Computed values

1. bixbyite In2O3 (Ia-3), Ge on In's site next to N on O's site, charge +3, spin 1/2, on the In site with 6 O at a mean 2.19 Å, about C1 symmetry, nucleus: In with 6 O at 2.11 to 2.30 Å, 3.21 Å from the atom with the most spin: PBEsol on HSE06 geometries (remark: the isotropic part lacks core polarization) isotropic ¹¹⁵In hyperfine coupling a 103 MHz, axial ¹¹⁵In hyperfine coupling b (A∥ = a + 2b) 8.41 MHz
2. monoclinic indium gallium zinc oxide (InGaZnO4) (#10), N_O-N_O complex, Ga and Zn ordered in rows, charge +3, spin 1/2, on the O site with 2 Ga and 2 Zn at a mean 1.99 Å and the O site with 1 Ga and 3 In at a mean 2.15 Å, about Cs symmetry, nucleus: In with 6 O at 2.10 to 2.40 Å and 1 N at 2.35 Å, 2.35 Å from the atom with the most spin: r²SCAN on HSE06 geometries (remark: the isotropic part lacks core polarization) isotropic ¹¹⁵In hyperfine coupling a 124 MHz, axial ¹¹⁵In hyperfine coupling b (A∥ = a + 2b) 18.2 MHz